NiP3O9 (#2) was studied in r²SCAN+U, where its formation enthalpy equals -2.04 eV per atom.